Computed values

Compound	Case	Theory	Remark	Result
Si(100) 2×1 with both atoms of every dimer bearing one H	etch step (*Si)2(*SiH)SiF + HF(g) + HF(g) → (*Si)2SiF2 + *SiH2 + HF(g) (HF breaking the Si-Si dimer bond, with a second HF as the proton's relay), simulation cell with a 1.18 nm² cross-section parallel to the surface	rev-vdW-DF2//r²SCAN+rVV10	r2SCAN+rVV10 missed its lab check on barriers	intrinsic activation energy (relative to the adsorbed reactant) 1.29 eV; transition-state energy relative to the separated reactants 0.65 eV
model SiOCH: methylated a-SiO2, 2.8 Si-CH3 nm⁻², 1.4 OH nm⁻²	reaction O-H* + SiH2I2 → O-SiHI2* + H2, cell footprint 1.45 nm²	r²SCAN+rVV10	this method missed its lab check on barriers; one patch of a glass that a learned potential made; the slab may have a lower form	E_a from the adsorbed state 1.47 eV; transition-state energy relative to the separated reactants 0.90 eV